DFT results

K5BaCrAs4 (space group Cc) was studied in GGA-PBE, where its volume per atom equals 34 Å3/atom.